{"formula": "Se-doped Si (Fd-3m, 3.9×10²⁰ cm⁻³, 0.781 at.% substitutional Se)", "case": "periodic charge-neutral doping, pristine r2SCAN lattice constants, SOC not included", "xc": "LAK on r2SCAN geometries", "remark": "not checked against measurements; its carriers are neither clearly free nor bound", "VBM energy of the doped crystal relative to the pristine VBM, after alignment at the host cores [eV]": -0.042, "VBM spectral weight [%]": 98, "proportion of the VBM wavefunction residing on Se [%]": 0.7}
{"formula": "amorphous Ga-Zn-O with Ga:Zn = 1:1", "case": "Ga atom (bonded to 4 O; 3.24 Å from the defect) at an O vacancy (charge +2; the missing O was bonded to 1 Ga and 3 Zn; nearest metals Ga at 2.1 Å, Zn at 2.7 Å, Zn at 2.8 Å, Zn at 2.9 Å and Ga at 3.2 Å)", "xc": "LAK on r2SCAN geometries", "remark": "such values missed their lab check; a learned potential made the glass; includes a lasting rearrangement of the glass", "⁷¹Ga QCC (C_Q) [MHz]": -8.0}
{"formula": "4H-silicon carbide", "case": "Ga_Si–O_C complex, 4H polytype, -1 charge state, at the C site with 4 Si neighbors at 1.89 Å and the Si site with 4 C neighbors at 1.89–1.90 Å", "xc": "r²SCAN", "Bader atomic charge at a single Si site (distance to defect centre: 3.1 Å) [e]": 2.77, "2-atom average of the C net atomic charge (Bader) at 3.5 Å from the defect center [e]": -2.80, "Bader atomic charge at a single Si site (distance to defect centre: 3.5 Å) [e]": 2.78, "Bader atomic charge at a single Si site (distance to defect centre: 3.6 Å) [e]": 2.77, "2-atom average of the C net atomic charge (Bader) at 3.7 Å from the defect center [e]": -2.79, "Bader atomic charge at a single Si site (distance to defect centre: 4.0 Å) [e]": 2.78}
{"formula": "reaction AlH3(N(CH3)3)* → AlH3* + N(CH3)3* on Rh(111) precovered with 1.9 acac per nm²", "case": "1.57 nm² cell, acac: acetylacetonate", "xc": "r2SCAN+rVV10//rev-vdW-DF2", "remark": "the same calculation in rev-vdW-DF2 missed its lab check on clean surfaces' barriers; the barrier may be too high, as the path starts above the reactants' lowest state; the clean surface was searched harder than the layer; only an estimate, as no saddle converged; the slab's lower magnetic state isn't used; the clean surface's cell may differ in width", "change in apparent activation energy relative to the clean surface, both measured from the gas phase [eV]": 1.15}
{"formula": "amorphous Ga2O3", "case": "Ga atom (bonded to 4 O; 3.29 Å from the defect) at an O vacancy (charge 0; the missing O was bonded to 3 Ga; nearest metals Ga at 1.4 Å, Ga at 1.7 Å, Ga at 2.3 Å, Ga at 3.3 Å and Ga at 3.4 Å)", "xc": "HSE06 on r2SCAN geometries", "remark": "such values missed their lab check; a learned potential made the glass; includes a lasting rearrangement of the glass", "⁷¹Ga QCC (C_Q) [MHz]": -16.1}
{"formula": "monoclinic zirconium dioxide", "sg": "P21/c", "case": "Ca_Zr–F_O complex, 0 charge state, spin-1/2, at the O site with 3 Zr neighbors at an average distance of 2.09 Å, near-C1 symmetry", "xc": "DD-PBE0 on HSE06 geometries", "remark": "this charge is never the stable one", "total spin population on the Ca atoms [electrons]": 0.01, "total spin population on the F atoms [electrons]": 0.00, "total spin population on the O atoms [electrons]": 1.01, "total spin population on the Zr atoms [electrons]": -0.03}
{"formula": "low quartz (silica)", "case": "Sn_Si–F_i complex, most stable geometry for each charge state", "xc": "HSE06", "remark": "the supercell may bias an open shell's anisotropy; not checked against measurements", "hydrostatic strain-induced shift in formation energy for charge state q = 0 at ΔV/V = -1.5% [meV]": 99, "hydrostatic strain-induced shift in formation energy for charge state q = 0 at ΔV/V = +1.5% [meV]": -98, "formation energy at -2% (001) biaxial strain relative to the unstrained crystal, q = 0 [meV]": 316, "formation energy at -1% strain under [100] uniaxial stress relative to the unstrained crystal, charge state 0, energetically most favourable orientation [meV]": 48}
{"formula": "wurtzite AlN", "sg": "P63mc", "case": "Hf on Al's site next to interstitial N, charge +1, spin 1/2, about C1 symmetry, nucleus: Al with 4 N at 1.85 to 1.87 Å, 2.75 Å from the atom with the most spin", "xc": "PBEsol on HSE06 geometries", "quadrupole coupling constant C_Q(²⁷Al) [MHz]": 7.94, "Voronoi atomic spin population ρ [electrons]": 0.027}
{"formula": "the reaction SiH3OCH3* → SiH2OCH3* + H* on Si-terminated ZrSi2(021) (axes c < a < b)", "xc": "r2SCAN+rVV10//rev-vdW-DF2", "remark": "the same calculation in rev-vdW-DF2 missed its lab check", "barrier height from the adsorbed reactant to the transition state [eV]": 0.43, "apparent activation energy relative to the gas-phase reactant [eV]": -0.62}
{"formula": "zinc-blende InP", "sg": "F-43m", "case": "Be on In's site next to P on In's site, in its lowest form at each charge", "xc": "r²SCAN", "relaxation volume for q = -1, E_F at the VBM [Å3]": -33.1, "relaxation volume (charge state -1, electron reservoir at the CBM) [Å3]": -46.7, "(dE_f/dε_∥)_min over orientations, (001) biaxial strain, tension positive, q = -1, E_F = E_VBM [meV/%]": 92, "biaxial strain coefficient of the defect formation energy ((001) plane, tensile positive), highest value over all orientations, charge state -1, Fermi energy at the valence-band edge [meV/%]": 146, "dE_f/dε for uniaxial stress ∥ [110] (ε > 0 in tension, q = -1, E_F = E_VBM, min. over orientations) [meV/%]": -22, "maximum strain derivative of the defect formation energy over orientations, uniaxial tension along [110], charge state -1, Fermi level at the VBM [meV/%]": 116}
{"formula": "hexagonal lanthana", "case": "point defect Cu_La, charge +2, spin 1, about C1 symmetry, nucleus: La with 7 O at 2.33 to 2.77 Å, 2.75 Å from the atom with the most spin", "xc": "HSE06", "remark": "a lower, rearranged state exists; the isotropic part lacks core polarization", "¹³⁹La isotropic hyperfine coupling constant [MHz]": -11.2, "anisotropic ¹³⁹La hyperfine coupling constant b (A∥ = a + 2b) [MHz]": 0.86}
{"formula": "amorphous In-Ga-O with In:Ga = 3:1", "case": "O atom (of those within 4 Å) whose 1s level changes most at interstitial H (charge -1)", "xc": "r2SCAN ΔSCF", "remark": "not checked against measurements; a learned potential made the glass; without the cell's charged background, about 0.2 eV higher per unit of positive charge; some sites may ionize in a larger cell; some sites aren't minima in HSE06; some sites include a lasting rearrangement of the glass; most sites probably have a lower form", "avg. ΔBE(O 1s) (34 sites, vs. mean O BE of the defect-free film) [eV]": -0.37, "O 1s BE shift vs. the defect-free film's O mean (lowest of 34 sites) [eV]": -1.00, "highest O 1s core-level shift among 34 sites, relative to the mean O 1s binding energy of the defect-free film [eV]": 0.34, "mean O 1s binding-energy shift of the 8 sites coordinated by 2 In and 1 Ga, referenced to the mean for O in the defect-free film [eV]": -0.25, "mean O 1s core-level binding-energy shift over the 10 sites bonded to 3 In (relative to the O mean in the defect-free film) [eV]": -0.60, "mean O 1s binding-energy shift of the 3 sites coordinated by 3 In and 1 Ga, referenced to the mean for O in the defect-free film [eV]": -0.20}
{"formula": "pristine CoSi2(111) terminated by a complete Si–Co–Si triple layer", "case": "surface Si atom (bonded to 3 Co and 2 Si, and to I and Hf of the adsorbate; level with the adsorbate-free surface's top heavy atom; one of 2 alike) beside intact adsorbed HfI4, coverage 0.91 × 10¹⁴ cm⁻²", "xc": "r2SCAN ΔSCF on r2SCAN+rVV10 geometries", "remark": "its lab check passed, but had no case like this; at best metastable, as a reacted form is lower", "Si 2p3/2 binding energy (referenced to the Fermi level, calibrated to one measured line) [eV]": 99.06, "Si 2p3/2 CLS relative to the substrate component [eV]": -0.32, "initial-state Si 2p3/2 chemical shift referenced to the substrate signal [eV]": -0.16, "final-state component of the Si 2p3/2 CLS (referenced to the substrate line) [eV]": -0.16}
{"formula": "bare monoclinic HfO2(-111)", "case": "band of the skeletal bend at Si bonded to two C, N and O (mixed with the skeletal bend at Hf bonded to N and six O; the lower in wavenumber of 2 such; one mode per cell) at the reacting site after the step SiMe2(NMe2)2 → SiMe2(NMe2)* + NMe2*, 1.3 nm² cell", "xc": "PBEsol", "remark": "not checked against measurements; the product may have lower forms; less sure, as it couples to atoms that were held", "surface-normal component of the infrared intensity per cell [km/mol]": 0.2}
{"formula": "MoBr4 adsorbed on the Mo(110) surface precovered with 3.6 × 10^14 C2H5/cm²", "case": "1.12 nm² surface supercell", "xc": "rev-vdW-DF2", "remark": "an adsorbed state may be short-lived", "q_Bader(ads) [e]": -1.43, "work function change upon adsorption, ΔΦ [eV]": 1.15, "highest harmonic wavenumber of the adsorbate [1/cm]": 234}
{"formula": "Ru(0001) slab with an ordered (2×2) overlayer of O adatoms in threefold hcp positions (¼ monolayer)", "case": "Si atom (bonded to 3 H and N, and to Ru of the surface) of intact adsorbed SiH3(NEt2), coverage 0.99 × 10¹⁴ cm⁻²", "xc": "PBEsol ΔSCF on r2SCAN+rVV10 geometries", "remark": "not checked against measurements; at best metastable, as a reacted form is lower", "core-level Si 2p3/2 binding-energy shift (relative to Si bonded to 3 H and N in gaseous SiH3(NEt2), after adding the adsorbate-free surface's work function) [eV]": -0.77}